DFT (r2SCAN) gives GdTaSi (space group P4/nmm, #129) an interband ε2 (3 eV) of 17 and an interband ε2 (5 eV) of 8.0.
DFT (r2SCAN) predicts that LiMg2Ir (space group Fm-3m, #225) has an interband ε2 (0.5 eV) of 15, an interband ε2 (0.75 eV) of 22, an interband ε2 (1 eV) of 44, an interband ε2 (1.25 eV) of 37, an interband ε2 (1.5 eV) of 25 and an interband ε2 (2 eV) of 17.
DFT (r2SCAN) gives Pt12GaSn3 (space group P4/mmm, #123) an interband ε2 (3 eV) of 18 and an interband ε2 (5 eV) of 8.3.
DFT (r2SCAN) gives Ba2Ga2Ge (space group C2/m) an interband ε2 (0.5 eV) of 27, an interband ε2 (0.75 eV) of 18, an interband ε2 (1 eV) of 17, an interband ε2 (1.25 eV) of 18, an interband ε2 (1.5 eV) of 16 and an interband ε2 (2 eV) of 15.